Task: estimate the MS-B86bl result for trigonal MnLiNa₂H₆ (P3̄m1, trigonal).
Answer: cell volume per atom 12 Å3/atom